First-principles data

gaseous SrCl2, name: strontium dichloride | binary-encounter-Bethe (BEB) theory on G0W0 levels//ωB97X-D3(BJ) (remark: not checked against measurements) | energy of the electron-impact ionisation cross-section maximum: 58 eV
reaction SiH₂I₂* → SiHI₂* + H* on Si-terminated Mo₃Si(110) precovered with 3.7 PF₃ per nm², 1.35 nm² surface supercell | rev-vdW-DF2 (remark: not checked against measurements; the layer rearranges into a higher form than its reference, and a lower one may exist; an adsorbed state may be short-lived) | ΔE_rxn (species adsorbed separately): -0.33 eV
Al₂MgO₄ spinel (space group Fd3̄m), Pt at an interstitial site, best-case growth conditions for incorporation, μ_Pt = 0 eV with the elemental standard state as zero | r2SCAN with HSE06 band edges (remark: a lower state may be missing; an unsure finite-size correction; the guest may have taken a host atom's site; not checked against measurements) | formation energy in the +4 charge state with the Fermi level at the valence band maximum: -2.84 eV
the reaction Al(C2H5)(Cp)* → Al(C2H5)* + (Cp)* on Al-terminated Ni2Al3(10-11) | harmonic transition-state theory on rev-vdW-DF2 (remark: this method missed its lab check on barriers; the saddle has no imaginary mode on a rigid slab) | log10 of the backward rate constant in site⁻¹ s⁻¹ at 300 °C and unit coverages: 7.1
OH-terminated SiO₂(101) (α-cristobalite, single silanols, 4.9 OH nm⁻²), etch step (*CH2)(*O)2SiF + H(g) → (*CH2)(*O)SiHF + *O• (H• breaking the Si-O back bond, from the Si side; CH2 in place of one of the site's O neighbours), 1.63 nm² supercell | HSE06-D3(BJ)//r2SCAN+rVV10 (remark: not checked against measurements) | energy of adsorption before reaction (negative = favourable): -0.03 eV | reaction energy ΔE_r (product relative to isolated reactants): 2.06 eV | ΔE_r for the best of the sites examined (separated reactants to product): 2.00 eV
Si-I, pair made of H at an interstitial site and substitutional Ag, charge 0, spin 1, about C3v symmetry, nucleus: H with 1 Si at 1.49 Å and 1 Ag at 1.96 Å, part of the defect, 3.16 Å from the atom with the most spin | DD-PBE0 on HSE06 geometries (remark: not fully relaxed) | ¹H isotropic hyperfine coupling constant: -0.10 MHz | axial component b of the ¹H hyperfine tensor (with A∥ = a + 2b): 0.60 MHz | integrated spin magnetization in the atom's Voronoi volume: 0.038 electrons
Si–H bond-breaking reaction of the model silicon cluster Si(SiH₃)F₂-H with NH₂O⁻ in water, plus 3 explicit H2O, etchant conc. 1 M, proceeding associatively | ωB97M-V/C-PCM//B3LYP-D4 (remark: this method missed its lab check) | activation free energy at 25 °C (largest rise from the reactants or any earlier minimum, on or off the pathway): 61.2 kJ mol⁻¹ | log10 of the per-bond transition state theory rate in s⁻¹ at 25 °C in 1 M etchant: 2.1
argutite (GeO₂), N at an interstitial site | DD-RSH-CAM | nearest-neighbor N-O distance (charge state +3): 1.37 Å
amorphous oxide of Ga and Zn in the atomic ratio 1:1, Zn atom (bonded to 4 O; 3.48 Å from the defect) at interstitial H (charge -1; as a hydroxyl; nearest metals Ga at 2.5 Å, Zn at 2.6 Å, Zn at 2.8 Å, Zn at 2.8 Å and Ga at 3.1 Å) | r2SCAN meta-GGA (remark: such values missed their lab check; a learned potential made the glass; metals trap two of the electrons; includes a lasting rearrangement of the glass) | zinc-67 quadrupolar coupling C_Q: 28.0 MHz | η (EFG): 0.86
dissociation of adsorbed AlCl₃ into AlCl₂* and Cl* on Al-terminated RuAl(100) bearing 2.5 acetylacetonate per nm², 1.61 nm² cell, acac: acetylacetonate | rev-vdW-DF2 (remark: this method missed its lab check on clean surfaces' barriers; the saddle has no imaginary mode on a rigid slab; any barrier to entering the layer is left out) | energy of the activated complex relative to the reactant in the gas phase: -1.98 eV
otherwise H-covered Ge(001)-2×1, reaction SiH3Cl(g) → SiH2Cl* + H* (dissociative adsorption; SiH2Cl goes to the Ge atom and H to the Sn atom) at the two atoms of one dimer (bare Ge and bare Sn), 2.56 nm² cell | rev-vdW-DF2//r2SCAN+rVV10 (remark: not checked against measurements) | ΔE_ads before reaction (negative if bound): -0.42 eV | ΔE_rxn from the separated reactants to the product: -0.99 eV
Os2Al3 (space group I4/mmm), free-standing 1.34 nm diameter [100] nanowire, 32 atoms per repeat, as Al19Os13 | RPBE on rescaled r2SCAN geometries (remark: functionals differ widely on its moments; its moments gain little, and may vanish with more k-points) | highest atom-resolved magnetic moment: 0.00 Bohr magnetons